First-principles data

## ordered Si₀.₅Ge₀.₅ [#51], -1.5% biaxial strain in the (001) plane, other dimensions held
LAK results
E(ε) − E(0): 6.357 meV/atom
mean in-plane normal stress in the tension-positive convention: -3.155 GPa

## aluminum, +0.5% biaxial strain in the (110) plane
PET-OMAD-S (machine-learned potential) results
E(ε) − E(0): 0.365 meV/atom
mean in-plane normal stress in the tension-positive convention: 0.717 GPa